rev-vdW-DF2 predicts that solid Mn(C6H5O)(CO)3 (C6H5O has SMILES [O-]C=C1C=CC=C1) (molecular crystal, space group P21/c, 4 formula units per primitive cell) has a mean Mn-C bond length of 2.008 Å, a shortest intermolecular O-H contact of 2.35 Å, a shortest intermolecular O-C contact of 3.08 Å, a shortest intermolecular C-H contact of 2.92 Å and a shortest intermolecular Mn-O contact of 4.07 Å.

rev-vdW-DF2 predicts that solid-state Mn(C11H12N)(CO)3 (molecular crystal, space group P-1, 2 formula units per primitive cell) has a mean Mn-C bond length of 2.035 Å, a shortest intermolecular C-C contact of 3.26 Å, a shortest intermolecular O-H contact of 2.45 Å, a shortest intermolecular C-H contact of 2.88 Å and a shortest intermolecular Mn-N contact of 4.20 Å.